Simulation summary

At the DD-PBE0 on HSE06 geometries level, the Ca_Ga-Vac_N associate in wurtzite GaN (charge +1, spin 1/2, about Cs symmetry, nucleus: Ga with 4 N at 1.93 to 1.99 Å, 3.04 Å from the atom with the most spin, mean of 2 alike) (remark: rough, as it's sensitive to the k-mesh; the isotropic part lacks core polarization) shows an A_iso(⁶⁹Ga) of 31.5 MHz and an anisotropic part (A∥ − a_iso)/2 of the ⁶⁹Ga hyperfine interaction of 1.77 MHz.
At the LAK on r2SCAN geometries level, a Ga atom (bonded to 4 O; 2.22 Å from the defect) at interstitial H (charge -1; as H on metal; nearest metals Zn at 1.6 Å, Ga at 2.2 Å, Ga at 2.6 Å, Ga at 3.0 Å and Zn at 3.1 Å) in a-InGaZnO (In:Ga:Zn = 1:1:4) (remark: such values missed their lab check; a learned potential made the glass; usually not the lowest form at this charge; includes a lasting rearrangement of the glass) shows a ⁷¹Ga quadrupole coupling constant (C_Q) of 31.0 MHz.
At the DFT-r2SCAN level, a Zn atom (bonded to 4 O; 3.48 Å from the defect) at interstitial H (charge +1; as a hydroxyl; nearest metals Zn at 2.3 Å, Zn at 2.4 Å, Zn at 2.5 Å, Ga at 2.8 Å and Zn at 2.8 Å) in amorphous In-Ga-Zn oxide (In:Ga:Zn = 1:3:6) (remark: not checked against measurements; a learned potential made the glass; without the cell's charged background, about 0.2 eV higher per unit of positive charge; with the core hole its sign may differ) shows an initial-state Zn 1s core-level binding energy shift relative to the Zn average in the defect-free film of 0.17 eV and an initial-state chemical shift of the Zn 1s XPS binding energy from the same atom's defect-free value of 0.09 eV.
At the rev-vdW-DF2 level, the band of the Ga-O stretch of OH bonded to Ga (one mode per cell) at the reacting site before the step O-SiH2(NEt2)* + H2O → O-SiH2(OH)* + HNEt2 (earlier: SiH2(NEt2)2 binds at O-H and loses NEt2 as HNEt2) on a-InGaZnO4 with 6.9 surface OH sites per nm² (1.2 nm² cell) (remark: not checked against measurements; one small patch, and a learned potential made the glass) shows a surface-normal component of the infrared intensity per cell of 17 km/mol.
According to HSE06 on r2SCAN geometries, Cd_Al at an (a+c)-type threading mixed dislocation in AlN (space group P63mc) (Burgers vector 1/3⟨11-23⟩, line along [0001], glide plane (1-100), lowest core structure found, one defect per 10.0 Å of line) (remark: the same calculation in r2SCAN missed its lab check in Si; may not be converged with the cell's size) has a defect–dislocation binding energy at E_F = E_V + 1.35 eV, positive for attraction of 2.74 eV and a defect–dislocation binding energy at E_F = E_V + 4.15 eV, positive for attraction of 2.21 eV.
According to DFT-r2SCAN, bulk GaAs (F-43m) in which P substitutes for 6.25% of the As (N_P = 1.4×10²¹ cm⁻³) (periodic array of neutral dopants, at the undoped r2SCAN lattice, no spin-orbit coupling) (remark: not checked against measurements) has a ratio of free-carrier concentration in the host bands to dopant concentration of 0.00.
At the rev-vdW-DF2 on r2SCAN+rVV10 geometries level, the reaction Al-O + H2O → Al-OH + H-O of one molecule with one Al-O bond in amorphous LaAlO3 (at one 1.71 Å bond picked for a low transition state, with the attacked Al bonded to 4 O, and the leaving O to 1 Al and 2 La at angles of 128° and 130° to the bond) (remark: barely checked against measurements; a learned potential made the glass; other bonds change too; probably about 0.2 eV too low, to judge by coupled cluster on molecules; the search is unsure in glasses with a metal; the attacked bond doesn't fully break; includes a lasting rearrangement of the glass) shows a transition-state energy relative to the gas-phase molecule and pristine glass of 0.23 eV.
At the r2SCAN on r2SCAN+rVV10 geometries level, a C atom (in C2H5S; bonded to 2 H, C and S) of reacted EtSH (split into C2H5S (on Zn) and H (on O)) on clean (10-10) surface of wurtzite ZnO (coverage 0.75 per nm²) (remark: other products may be lower) shows a Bader effective charge of carbon in the ground state of -0.07 e, a final-state partial charge on C from Bader analysis, including the charge of the core hole of -1.07 e and a change in adsorbate Bader electron population from the ground state to the core-hole state (overestimates electron transfer) of 0.23.
According to r2SCAN+rVV10, bare SrO-terminated tetragonal SrTiO3(001) after adsorption of 0.8 HF per nm² (1.21 nm² cell) (remark: from a provisional projection) has a H-O ICOHP (avg.), added H attached to 1 O of -9.58 eV and an avg. H-O bond order from ICOBI, added H on 1 O of 0.72.
At the binary-encounter-Bethe (BEB) theory on G0W0 levels//ωB97X-D3(BJ) level, gaseous SrH2 (name: strontium dihydride) (remark: not checked against measurements) shows an electron collisional ionisation rate coefficient in a Maxwellian plasma with kT_e = 2 eV of 1.5e-15 m³/s, an electron collisional ionisation rate coefficient in a Maxwellian plasma with kT_e = 3 eV of 7.4e-15 m³/s, an electron collisional ionisation rate coefficient in a Maxwellian plasma with kT_e = 5 eV of 2.9e-14 m³/s and an electron collisional ionisation rate coefficient in a Maxwellian plasma with kT_e = 10 eV of 9e-14 m³/s.
At the RPBE//rev-vdW-DF2 level, the reaction of adsorbed Hf(NH)F4 to give adsorbed Hf(HF)NF3 on a slab of HfN(100) terminated by Hf/N (remark: no saddle, and the path may rise further) shows a peak energy of the proposed reaction pathway with respect to the adsorbed reactant of 3.33 eV.
According to ωB97M-V/SMD//B3LYP-D4, aqueous-phase scission of the indium–oxygen bond in InF2(H2O)-OIn(OH)2(H2O) (a molecular model for In2O3) by the OH⁻ ion (3 further explicit waters, etchant at 1 mol/L, hydrolysis) (remark: this method missed its lab check; the metal has fewer neighbors than in many solids, so may react far more easily than its film; the metal may hold too few waters; ωB97M-V's barriers on metals are below measured ones; forms with a further bridge, which can be much lower, were left out) has a gas-phase electronic contribution to the activation free energy at 25 °C of 38.5 kJ mol⁻¹, a continuum solvation contribution to ΔG‡ at 25 °C of -2.6 kJ mol⁻¹, a ZPE correction to the activation free energy at 25 °C of -4.0 kJ mol⁻¹, a finite-temperature enthalpy correction to the Gibbs free energy barrier (without ZPVE) at 25 °C of -0.7 kJ mol⁻¹ and an entropy term (-TΔS) of the free energy barrier at 25 °C of 0.5 kJ mol⁻¹.